First-principles data

With r2SCAN+rVV10, we obtain for a free-standing (011) slab of polar orthorhombic (Pca21) Hf₀.₅Zr₀.₅O₂ with 8 cation layers (P ∥ c, alt. Hf/Zr planes, F⁻ ads. on (+) face, O swapped for F on (−) face, 2 each per 37 Å²) (remark: the same calculation in HSE06 missed its lab check; it may have no barrier to the lower form; only metastable; the k-mesh can miss a band edge) a bulk-based ionization potential (IP) of the positive polar face of 6.20 eV and an E_vac − E_VBM(bulk) at the negative polar surface of 5.97 eV.